Simulation summary

Compound  Space group  System  Method  Remark  Result
ZnHgMgTe₃  No. 20  -  PBEsol  -  volume per atom 31.9 Å³ per atom
ordered Rb₂Zn₀.₅Hg₀.₅Cl₄  No. 6  fixed Cs₄ZnHgCl₈ cell  LDA  -  calculated E_g (direct) 2.925 eV
PbSiC₂  No. 156  biaxially strained by -3% in the (0001) plane, cell otherwise fixed  LDA  -  strain energy per atom 34.22 meV atom⁻¹; average in-plane stress (σ_xx + σ_yy)/2 (tensile > 0) -14.67 GPa
GaAgOS  No. 156  -  PW91  -  N(E) within ~0.2 eV of E_F 0.390 states/eV per atom
ordered PdNiGe₀.₅Si₁.₅  No. 6  (010)-plane biaxial strain: +1.5%  PBEsol  -  N(E) within ~0.2 eV of E_F 0.282 states/eV per atom; strain energy per atom 2.528 meV atom⁻¹; average in-plane stress (σ_xx + σ_yy)/2 (tensile > 0) 1.291 GPa
CaRbBr₂I  No. 51  -  PBE  -  effective mass of electrons 0.35 m0
MnO  No. 166  (0001)-plane biaxial strain: -1.5%  rigid-ion Morse (force field)  doubtful  strain energy per atom 4.033 meV atom⁻¹; average in-plane stress (σ_xx + σ_yy)/2 (tensile > 0) -4.030 GPa
Zn7CdS8  P3m1  on the lattice of MgZn7S8  HSE06@PBE  -  calculated E_g (direct) 3.049 eV